Crystal & Symmetry & System & experiment & Theory & Result \\
\hline
PtTiSi & F$\bar{4}$3m, #216 & - & - & r²SCAN & density 8.91 g/cm³; energy above competing phases 12 meV/atom; cohesive energy 6.07 eV/atom \\
ThNi5H & P3m1, No. 156 & - & - & r²SCAN & density 10.14 g/cm³; energy above competing phases 49 meV/atom; cohesive energy 4.80 eV/atom; states at Fermi level 0.81 per eV per atom \\
NbVO5 & P21/m & - & - & r2SCAN+rVV10 & density 4.54 g/cm³; energy above competing phases 64 meV/atom; cohesive energy 6.38 eV/atom \\
InNaSi$_2$As$_4$ & I$\bar{4}$, #82 & - & - & r2SCAN+rVV10 & density 4.23 g/cm³; energy above competing phases 97 meV/atom; cohesive energy 3.40 eV/atom \\
Tb2GeTe & R-3m & - & - & r²SCAN & density 7.72 g/cm³; energy above competing phases -48 meV/atom; states at Fermi level 0.10 per eV per atom \\
hexagonal perovskite barium nickelate & - & - & - & r²SCAN & density 6.13 g/cm³; cohesive energy 5.00 eV/atom \\
Pt$_2$PdRhH & R3m, #160 & - & - & r²SCAN & density 16.12 g/cm³; energy above competing phases 65 meV/atom; cohesive energy 4.64 eV/atom; states at Fermi level 1.12 per eV per atom \\
AlPO$_4$ & I$\bar{4}$3d, #220 & - & AlPO4 (berlinite, hexagonal, P3121): density 2.618 g/cm³ (X-ray) & r2SCAN+rVV10 & density 2.28 g/cm³; cohesive energy 5.98 eV/atom \\
GaSe & P-6m2 & - & GaSe (hexagonal, layered): density 5.03 g/cm³ & r2SCAN+rVV10 & density 5.02 g/cm³; energy above competing phases -90 meV/atom; cohesive energy 3.53 eV/atom \\
GaZnNi$_2$ & Fm$\bar{3}$m, #225 & - & - & r²SCAN & density 8.94 g/cm³; energy above competing phases 3 meV/atom; cohesive energy 3.74 eV/atom; states at Fermi level 0.50 per eV per atom \\
CdBaAsF & P4/nmm, #129 & - & - & r2SCAN+rVV10 & density 6.21 g/cm³; energy above competing phases -31 meV/atom; cohesive energy 3.99 eV/atom \\
Re$_3$Sr$_2$O$_{12}$I & P$\bar{1}$, #2 & no spin & - & r²SCAN & density 4.83 g/cm³; cohesive energy 5.59 eV/atom \\
Zr$_2$Y$_2$Te$_5$ & P$\bar{3}$m1, #164 & - & - & GGA-PBE & density 6.13 g/cm³; energy above competing phases 204 meV/atom; cohesive energy 4.65 eV/atom; states at Fermi level 0.57 per eV per atom \\
Cu$_8$Li$_{15}$Si$_8$ & F$\bar{4}$3m, #216 & - & - & r²SCAN & density 3.60 g/cm³; energy above competing phases 24 meV/atom; cohesive energy 3.23 eV/atom; states at Fermi level 0.26 per eV per atom \\
HfSbTe & Immm & - & - & r²SCAN & density 9.31 g/cm³; energy above competing phases -2 meV/atom; cohesive energy 4.46 eV/atom; states at Fermi level 0.16 per eV per atom \\
CdKSb$_3$O$_6$ & R3, #146 & - & - & r²SCAN & density 4.57 g/cm³; energy above competing phases 198 meV/atom; cohesive energy 3.71 eV/atom \\